binary-encounter-Bethe (BEB) theory on Hartree-Fock orbitals with an ωB97M-V threshold gives gaseous PdOF (name: fluorooxopalladium) (remark: not checked against measurements; Hartree-Fock's electronic state may differ from DFT's) a peak electron-impact total ionization cross section (TICS) of 6.85 Å² and an electron energy E_max at peak ionization cross section of 105 eV.
transition-state theory on CCSD(T)//PBE0-D3(BJ) gives the gas-phase reaction Mg(OiPr)2 → MgH(OiPr) + Me2CO (remark: not checked against measurements; the saddle lies below the separated products) a log10 k_uni (s⁻¹) in the high-pressure limit at 200 °C of -0.7, a log10 k_uni (s⁻¹) in the high-pressure limit at 300 °C of 1.8 and a log10 k_uni (s⁻¹) in the high-pressure limit at 400 °C of 3.7.